Simulation summary

transition-state theory on rev-vdW-DF2//r²SCAN+rVV10 (no better than guessing on published processes) gives the initial uptake of bis(2,4-dimethylpentadienyl)ruthenium after the inhibitor (dimethylamino)trimethylsilane (100 Pa; a full layer wherever it stays) on bare Ru(0001) versus methylated amorphous SiO2 (a model of SiOCH), with 2.8 Si-CH3 and 1.4 OH per nm² (precursor at 10 Pa) (remark: this method missed its lab check on sticking probabilities; first steps on ideal surfaces, not a film's selectivity; one patch of a glass that a learned potential made; the slab may have a lower form; this approach missed its lab check on selectivity; uptake on Ru(0001) may be too high) a log10 of the uptake rate on Ru(0001) over that on SiOCH (150 °C) of 2.3, a log10 of the uptake rate on Ru(0001) over that on SiOCH (250 °C) of 1.5 and a log10 of the uptake rate on Ru(0001) over that on SiOCH (350 °C) of 1.0.